First-principles data

According to LAK on r²SCAN geometries, an In atom (neighbours O at 2.03, 2.15, 2.15 and 2.31 Å; H at 1.81 Å; nearest metal Zn at 3.16 Å; 1.81 Å from the defect) at an O vacancy holding two H (charge 0; as two H on metals; the missing O was bonded to 2 In and 2 Zn; nearest metals In at 2.0 Å, Zn at 2.2 Å, In at 2.3 Å, Zn at 2.5 Å and Zn at 3.5 Å) in low-density amorphous InGaZnO$_4$ (5.53 g/cm³) (remark: such values missed their lab check, which had only other elements; a learned potential made the glass) has a quadrupole coupling C_Q of ¹¹⁵In of -231 MHz and a field-gradient asymmetry η of 0.69.